{"compound": "a 7-layer stack of BN in Ab Bc Ca Ab Bc Ca Ab stacking", "system": "sites lettered from the bottom, anions in capitals", "method": "LDA", "remark": "not checked against measurements", "valence band maximum relative to the vacuum above [eV]": -5.246, "conduction band minimum relative to the vacuum above [eV]": -1.810}
{"compound": "AbA-BcB-AbA-BcB-stacked 4-layer MoS₂", "system": "sites lettered from the bottom, anions in capitals", "method": "rev-vdW-DF2 with spin-orbit coupling", "remark": "not checked against measurements", "valence band maximum relative to the vacuum above (at Γ) [eV]": -5.572, "share of the valence band maximum on layer 1 from the bottom [%]": 11, "share of the valence band maximum on layer 2 from the bottom [%]": 44, "share of the valence band maximum on layer 3 from the bottom [%]": 36, "share of the valence band maximum on layer 4 from the bottom [%]": 9, "conduction band minimum relative to the vacuum above (at 0.56 of the way from Γ to K) [eV]": -4.609}
{"compound": "3-layer stack of WSi2N4 in AbBcBbA BcCaCcB CbBaBbC stacking", "system": "sites lettered from the bottom, anions in capitals", "method": "HSE06 on r²SCAN+rVV10 geometries", "remark": "not checked against measurements", "valence band maximum relative to the vacuum above (at Γ) [eV]": -5.420, "share of the valence band maximum on layer 1 from the bottom [%]": 88, "share of the valence band maximum on layer 2 from the bottom [%]": 11, "share of the valence band maximum on layer 3 from the bottom [%]": 1, "conduction band minimum relative to the vacuum above (at K) [eV]": -2.826, "share of the conduction band minimum on layer 1 from the bottom [%]": 0.00}
{"compound": "antiparallel bilayer of InSe in AbbA BaaB stacking", "system": "sites lettered from the bottom, anions in capitals", "method": "rev-vdW-DF2 with spin-orbit coupling", "remark": "not checked against measurements", "valence band maximum relative to the vacuum above (at 0.19 of the way from Γ to K) [eV]": -5.840, "share of the valence band maximum on layer 1 from the bottom [%]": 50, "share of the valence band maximum on layer 2 from the bottom [%]": 50, "conduction band minimum relative to the vacuum above (at Γ) [eV]": -4.878, "share of the conduction band minimum on layer 1 from the bottom [%]": 50, "share of the conduction band minimum on layer 2 from the bottom [%]": 50}
{"compound": "a 5-layer stack of WS2 in AbA BaB AcA CaC AcA stacking", "system": "sites lettered from the bottom, anions in capitals", "method": "rev-vdW-DF2", "remark": "not checked against measurements", "valence band maximum relative to the vacuum above [eV]": -5.383, "conduction band minimum relative to the vacuum above [eV]": -4.325}
{"compound": "parallel bilayer of Bi2Se3 on InSe in AbbA BcAbC stacking", "system": "sites lettered from the bottom, anions in capitals, strained to a common lattice", "method": "rev-vdW-DF2", "remark": "not checked against measurements", "valence band maximum relative to the vacuum above [eV]": -5.815, "conduction band minimum relative to the vacuum above [eV]": -5.109}
{"compound": "3-layer stack of H-MoTe2 in AbA BcB CbC stacking", "system": "sites lettered from the bottom, anions in capitals", "method": "rev-vdW-DF2 with spin-orbit coupling", "remark": "not checked against measurements", "valence band maximum relative to the vacuum above (at K) [eV]": -4.960, "share of the valence band maximum on layer 1 from the bottom [%]": 0.00, "share of the valence band maximum on layer 2 from the bottom [%]": 8, "share of the valence band maximum on layer 3 from the bottom [%]": 92, "conduction band minimum relative to the vacuum above (at 0.60 of the way from Γ to K) [eV]": -4.124, "share of the conduction band minimum on layer 1 from the bottom [%]": 31}
{"compound": "anti-aligned ZrSe₂ bilayer in the AbC AcB registry", "system": "at +4% biaxial strain, sites lettered from the bottom, anions in capitals", "method": "HSE06 on r²SCAN+rVV10 geometries", "remark": "not checked against measurements", "valence band maximum relative to the vacuum above (at Γ) [eV]": -6.483, "share of the valence band maximum on layer 1 from the bottom [%]": 59, "share of the valence band maximum on layer 2 from the bottom [%]": 41, "conduction band minimum relative to the vacuum above (at M) [eV]": -4.874, "share of the conduction band minimum on layer 1 from the bottom [%]": 33, "share of the conduction band minimum on layer 2 from the bottom [%]": 67}
{"compound": "AbC AcB-stacked antiparallel heterobilayer of PtSe₂ on ZrS₂", "system": "sites lettered from the bottom, anions in capitals, strained to a common lattice", "method": "optB86b-vdW", "remark": "not checked against measurements", "valence band maximum relative to the vacuum above [eV]": -5.760, "conduction band minimum relative to the vacuum above [eV]": -5.399}
{"compound": "4-layer WSe₂ vdW stack with AbA/BcB/CaC/AcA interlayer registry", "system": "sites lettered from the bottom, anions in capitals", "method": "LDA", "remark": "not checked against measurements", "valence band maximum relative to the vacuum above [eV]": -5.112, "conduction band minimum relative to the vacuum above [eV]": -4.113}
{"compound": "a 3-layer stack of GaSe in AbbA BccB CaaC stacking", "system": "sites lettered from the bottom, anions in capitals", "method": "LDA", "remark": "not checked against measurements", "valence band maximum relative to the vacuum above [eV]": -5.449, "conduction band minimum relative to the vacuum above [eV]": -4.128}
{"compound": "two-layer vdW heterostructure stacked AbA BcB with MoSe₂ beneath WSSe (S-W-Se from the bottom)", "system": "sites lettered from the bottom, anions in capitals, strained to a common lattice", "method": "rev-vdW-DF2", "remark": "not checked against measurements", "valence band maximum relative to the vacuum above [eV]": -4.748, "conduction band minimum relative to the vacuum above [eV]": -3.673}
{"compound": "4-layer MoSe₂ vdW stack with AbA/BcB/CaC/AcA interlayer registry", "system": "sites lettered from the bottom, anions in capitals", "method": "rev-vdW-DF2 with spin-orbit coupling", "remark": "not checked against measurements", "valence band maximum relative to the vacuum above (at Γ) [eV]": -5.249, "share of the valence band maximum on layer 1 from the bottom [%]": 4, "share of the valence band maximum on layer 2 from the bottom [%]": 31, "share of the valence band maximum on layer 3 from the bottom [%]": 50, "share of the valence band maximum on layer 4 from the bottom [%]": 14, "conduction band minimum relative to the vacuum above (at 0.56 of the way from Γ to K) [eV]": -4.339}
{"compound": "monolayer SnTe in the SnS structure", "system": "at -2% biaxial strain, relaxed from a polar start", "method": "PBEsol with spin-orbit coupling", "remark": "not checked against measurements; it has no polar well", "valence band maximum relative to the vacuum above (at 0.80 of the way from Γ to Y) [eV]": -3.689, "conduction band minimum relative to the vacuum above (at 0.80 of the way from Γ to X) [eV]": -3.395}
{"compound": "a parallel bilayer of WS2 on MoS2 in AbA BcB stacking", "system": "sites lettered from the bottom, anions in capitals, strained to a common lattice", "method": "LDA", "remark": "not checked against measurements", "valence band maximum relative to the vacuum above [eV]": -5.565, "conduction band minimum relative to the vacuum above [eV]": -4.367}
{"compound": "single-layer In₂Se₃ (α-In₂Se₃ prototype)", "system": "at +2% biaxial strain, relaxed from a polar start, fourfold metal below and sixfold above", "method": "PBEsol with spin-orbit coupling", "remark": "not checked against measurements", "valence band maximum relative to the vacuum above (at 0.35 of the way from Γ to M) [eV]": -6.416, "conduction band minimum relative to the vacuum above (at Γ) [eV]": -5.701}